First-principles data

| Compound | Symmetry | Case | Functional | Remark | Result |
|---|---|---|---|---|---|
| ordered ScOCl$_{0.5}$Br$_{0.5}$ | - | Te$_\text{Br}$ defect in a sheet, substituted fraction x = 1/4 | r2SCAN+D3(BJ) | - | calculated widest gap near the Fermi level 1.574 eV; calculated gap between filled and empty levels 0.497 eV |
| ordered BeIn$_{2}$Si$_{0.5}$Ge$_{0.5}$N$_{4}$ | Amm2 | - | HSE06 hybrid DFT | - | mean distance from Ge to its 4 nearest neighbours 1.881 Å |
| ordered K$_{0.25}$Na$_{0.75}$CuS | C2/m | - | r2SCAN meta-GGA | - | energy of mixing from KCuS and NaCuS in the P63/mmc structure 12.01 meV/atom |
| SnHgEuS$_{4}$ | Ama2 | neutral Sn$_\text{Hg}$ defect, supercell size: 28 atoms | r2SCAN meta-GGA | - | density of states within about 0.4 eV of the Fermi level 1.096 states/eV per atom; spin polarisation near the Fermi level 91.44 %; net spin moment of the cell 27.98 μB; largest spin moment on one atom 6.878 μB |
| CuAgLaGe$_{2}$ | I-4m2 | (1 0 0) surface plane, film thickness 6.4 Å | DFT-LDA | doubtful | density of states within about 0.2 eV of the Fermi level 0.523 states/eV per atom |
| PbIn$_{2}$F$_{4}$ | - | two-dimensional structure | GGA-PBEsol | - | electron affinity 2.42 eV |
| AgBC$_{4}$P$_{4}$ | P-43m | - | HSE06 hybrid DFT | - | longitudinal speed of sound in a polycrystal 4.169 km/s; transverse speed of sound in a polycrystal 1.433 km/s; elastic Debye temperature 160.1 K |
| GaCo$_{2}$Nb$_{2}$Sb | I-42d | - | r2SCAN meta-GGA | - | lattice constant a 5.817 Å; lattice constant c 11.60 Å; density 8.378 g/cm³; mean distance to the nearest neighbour 2.481 Å; shortest distance between two atoms 2.463 Å |